Computed values

According to r2SCAN-L, Ca2I3Br [P-3m1] has an enthalpy of formation of -1.7 eV/atom.
At the r2SCAN level, Al3 Ga1 In1 Sb5 [R3m] (R3m configuration, 7% heteroatomic pairs) shows an enthalpy of formation of -0.2 eV/atom.
According to r2SCAN, Co3 Ge1 [P63/mmc] has an enthalpy of formation of 0.0 eV/atom.
According to r2SCAN+D3(BJ)-ATM+SOC, Bi1 Pd2 Te1 [P-6m2] has an enthalpy of formation of -0.3 eV/atom.
At the SevenNet-l3i5 (machine-learned potential) level, Mo1 Se1 Te3 Zr1 [P3m1] (remark: doubtful: it includes the strain energy of another functional's geometry) shows an enthalpy of formation of -0.6 eV/atom.
According to r2SCAN, C2 Ta1 Zr3 [P-3m1] has an enthalpy of formation of -0.7 eV/atom.
At the AM05 level, Hg5S2Se2Te [C2/m] (remark: doubtful: it includes the strain energy of another functional's geometry) shows an enthalpy of formation of -0.3 eV/atom.
According to rVV10, C18H22P2O4 [P-1] has an enthalpy of formation of -0.3 eV/atom.
At the r2SCAN level, Hf2 Ir1 Pd1 Si2 [P21/c] shows an enthalpy of formation of -1.1 eV/atom.
According to MACE-MPA-0 (machine-learned potential), Ag1 Al1 Cu2 [P4/mmm] has an enthalpy of formation of -0.1 eV/atom.
At the PBEsol level, Cu1 Ge2 Rb1 [P42/mmc] (remark: doubtful: it relaxed to a cell whose proportions differ from the given one's by over 8%) shows an enthalpy of formation of 0.5 eV/atom.
At the r2SCAN level, La2Ag3Al4Ge [P-4m2] shows an enthalpy of formation of -0.4 eV/atom.
At the OFR2 level, YCu2GeP [I4mm] (remark: doubtful: it includes the strain energy of another functional's geometry) shows an enthalpy of formation of -0.6 eV/atom.
According to r2SCAN, Ag3 Pt1 [I4/mmm] has an enthalpy of formation of 0.0 eV/atom.
According to LDA, Sn3Ge2Si7 [Cm] (remark: doubtful: it includes the strain energy of another functional's geometry) has an enthalpy of formation of 0.1 eV/atom.
At the revTPSS level, AuAgCu2In2 [P3m1] (remark: doubtful: it includes the strain energy of another functional's geometry) shows an enthalpy of formation of 0.0 eV/atom.
According to PBEsol, Sc1 Ti4 Tl5 [P4/mmm] has an enthalpy of formation of 0.0 eV/atom.
At the LDA level, In3GaSe4 [R3m] (remark: doubtful: it includes the strain energy of another functional's geometry) shows an enthalpy of formation of -0.5 eV/atom.
At the PET-MAD-S 1.6 (machine-learned potential) level, Nb1 Si2 Ta1 Y2 [P-4m2] shows an enthalpy of formation of -0.7 eV/atom.
According to r2SCAN, Bi1 Ca1 P1 Sr2 [P4/mmm] has an enthalpy of formation of -1.1 eV/atom.
At the LDA level, Cu1 P2 Se6 W1 [C2] (remark: doubtful: it includes the strain energy of another functional's geometry) shows an enthalpy of formation of 0.0 eV/atom.
At the MACE-MPA-0 (machine-learned potential) level, Al1 Cu6 Ni1 [P4/mmm] shows an enthalpy of formation of -0.1 eV/atom.
At the r2SCAN level, O1 Pd1 S2 Sr1 [Cmcm] shows an enthalpy of formation of -1.1 eV/atom.
At the MACE-MPA-0 (machine-learned potential) level, Ni2 V3 [C2/c] shows an enthalpy of formation of 0.0 eV/atom.
At the SCAN level, In4C3 [R-3m] (remark: doubtful: it includes the strain energy of another functional's geometry) shows an enthalpy of formation of 0.9 eV/atom.
According to HSE06+D3(BJ), Mo2 S2 Se4 W1 [Cm] (remark: doubtful: it includes the strain energy of another functional's geometry) has an enthalpy of formation of -0.8 eV/atom.
According to BEEF-vdW, Nb5 Se4 [I4/m] (remark: doubtful: it includes the strain energy of another functional's geometry) has an enthalpy of formation of -0.6 eV/atom.
According to TM, Mn1 Zn2 [P4/mmm] (remark: not the ground state) has an enthalpy of formation of 0.3 eV/atom.
According to HSE06, ordered Al0.5Ga0.5B2 [Immm] (remark: doubtful: it includes the strain energy of another functional's geometry) has an enthalpy of formation of 0.2 eV/atom.
At the vdW-DF level, Ga3 S1 Sb1 Te5 [R3m] (remark: doubtful: it includes the strain energy of another functional's geometry) shows an enthalpy of formation of -0.1 eV/atom.
According to PBEsol+D3(BJ), ordered Mg0.5Zn0.5Se [P-6m2] has an enthalpy of formation of -0.8 eV/atom.
At the HSE06 level, Au1 In4 Ni2 [R-3m] shows an enthalpy of formation of -0.2 eV/atom.